Simulation summary

Q: What does MACE-MPA-0 (machine-learned potential) give for InZnScO₄ (space group No. 160)?
A: The average volume per atom is 13.2 Å^3/atom.

Q: What does DFT-LDA give for Mg₂SbTe₂ (space group No. 194) (remark: doubtful)?
A: The electronic density of states near the Fermi level (within about 0.2 eV) is 0.829 states/eV per atom.

Task: estimate the DFT (PBEsol) result for PbHgMo₄ (space group No. 12).
Answer: formation energy 0.38 eV atom⁻¹

Q: What does revTPSS give for In₂ZnAgPt₄ (space group No. 123) (remark: doubtful: it includes the strain energy of another functional's geometry)?
A: The formation energy is -0.42 eV atom⁻¹.

Task: estimate the DFT (r2SCAN) result for W₃TaSe₈ (space group No. 25) (+3% isotropic strain within the (010) plane).
Answer: calculated bandgap energy 0.00 eV

Task: estimate the MACE-MPA-0 (machine-learned potential) result for TmNaO₂ (space group No. 141) (-1.5% isotropic strain within the (001) plane).
Answer: E_strained − E_unstrained 4.406 meV atom⁻¹ and average of the two in-plane principal stresses (tension taken as positive) -3.557 GPa

Task: estimate the MACE-MPA-0 (machine-learned potential) result for SnSiO₄ (space group No. 20).
Answer: bulk modulus B 19 GPa

Q: What does GW (G0W0 from PBE) give for fluoroperovskite caesium calcium fluoride?
A: The calculated Eg^dir is 10.53 eV.

Q: What does PET-OMat-S (machine-learned potential) give for LaCu3Pt2 (space group P6/mmm) (-0.8% uniaxial strain along [1-100])?
A: The E_strained − E_unstrained is 0.380 meV atom⁻¹ and the stress along the uniaxial loading direction (positive for tension) is -0.910 GPa.

Q: What does MACE-MPA-0 (machine-learned potential) give for BaAl2HfO6 (space group P4/mmm)?
A: The wavenumber of the lowest-lying optical phonon at the Brillouin zone centre (negative if imaginary) is -181.1 cm^-1.

Task: estimate the PET-OMat-S (machine-learned potential) result for Ga₂InAlS₆ (space group No. 146).
Answer: average volume per atom 19.5 Å^3/atom

Task: estimate the EAM (force field) result for Pd₂Pt (space group No. 139).
Answer: wavenumber of the lowest-lying optical phonon at the Brillouin zone centre (negative if imaginary) 102.4 cm^-1